DFT results

zinc-blende SiGe (space group F-43m), P on Si's site next to interstitial H, an ordered alloy, charge +1, spin 1/2, about C3v symmetry, nucleus: Ge with 4 Si at 2.39 to 2.40 Å, 3.62 Å from the atom with the most spin, mean of 3 alike by PBEsol on HSE06 geometries (remark: this charge is never the stable one; the isotropic part lacks core polarization) => ⁷³Ge Fermi contact hyperfine interaction -8.65 MHz, anisotropic ⁷³Ge hyperfine coupling constant b (A∥ = a + 2b) -1.03 MHz